DFT results

We ran r²SCAN molecular dynamics on the Al PKA in AlN (P63mc, no. 186) (wurtzite phase, PKA bonded to 4 N, 192 atoms, T = 0 K, launched ~3° off [10-10] and 59° off the vector to a bonded neighbor, aimed to miss the N atom 3.6 Å ahead by 0.5 Å) and found that its largest single-atom E_kin excluding the struck atom, following a recoil of 97.2 eV is 33.0 eV and its largest single-atom E_kin excluding the struck atom, following a recoil of 106 eV is 37.0 eV.
When the Hf PKA in HfO2 (monoclinic baddeleyite, a < b < c, β = 99°, 7-fold coordinated by O, 192-atom cell at 0 K, recoil about 3° off [010] and 38° from the nearest bond direction, path passing 1.3 Å from the O atom 1.6 Å ahead) is calculated with r²SCAN molecular dynamics, the largest single-atom E_kin excluding the struck atom, following a recoil of 35.7 eV is 3.2 eV, the largest single-atom E_kin excluding the struck atom, following a recoil of 39.1 eV is 4.0 eV and the largest single-atom E_kin excluding the struck atom, following a recoil of 42.8 eV is 5.0 eV.
We ran r²SCAN molecular dynamics on the Si PKA in Si2N2O (sinoite structure, c < b < a, PKA bonded to 3 N and 1 O, 200-atom cell, 0 K, recoil along [-0.32 1 -0.84], 36° from the nearest bond direction, impact parameter 1.0 Å to the O atom 3.6 Å ahead) and found that its largest single-atom E_kin excluding the struck atom, following a recoil of 74 eV is 9.4 eV, its largest single-atom E_kin excluding the struck atom, following a recoil of 88.7 eV is 10.7 eV, its largest single-atom E_kin excluding the struck atom, following a recoil of 97.2 eV is 11.3 eV and its largest single-atom E_kin excluding the struck atom, following a recoil of 106 eV is 10.7 eV.
When the Al PKA in AlSb (F-43m, no. 216) (144-atom simulation box at 0 K, 4 bonded Sb neighbours, knock-on along [-1 0.15 0.55] at 46° to the direction towards one of them, Sb atom 5.0 Å forward along the recoil axis and 1.2 Å off it) is calculated with r²SCAN molecular dynamics, the largest single-atom E_kin excluding the struck atom, following a recoil of 6.91 eV is 1.8 eV, the largest single-atom E_kin excluding the struck atom, following a recoil of 8.29 eV is 1.5 eV, the largest single-atom E_kin excluding the struck atom, following a recoil of 9.95 eV is 1.6 eV, the largest single-atom E_kin excluding the struck atom, following a recoil of 11.9 eV is 1.5 eV, the largest single-atom E_kin excluding the struck atom, following a recoil of 14.3 eV is 1.9 eV and the largest single-atom E_kin excluding the struck atom, following a recoil of 17.2 eV is 3.1 eV.
When a recoiling Mo atom in MoS2 (2H polytype, bonded to 6 S, 150-atom cell at 0 K, at r2SCAN+rVV10's lattice, kicked along [-1 0.52 0.48 0.11], 36° from pointing at a bonded neighbour, on a line that passes 0.9 Å from the Mo atom 3.0 Å ahead) is calculated with r²SCAN molecular dynamics, the largest single-atom E_kin excluding the struck atom, following a recoil of 6.91 eV is 1.3 eV, the largest single-atom E_kin excluding the struck atom, following a recoil of 11.9 eV is 2.5 eV, the largest single-atom E_kin excluding the struck atom, following a recoil of 17.2 eV is 3.6 eV, the largest single-atom E_kin excluding the struck atom, following a recoil of 20.6 eV is 4.4 eV, the largest single-atom E_kin excluding the struck atom, following a recoil of 24.8 eV is 5.3 eV and the largest single-atom E_kin excluding the struck atom, following a recoil of 29.7 eV is 6.9 eV.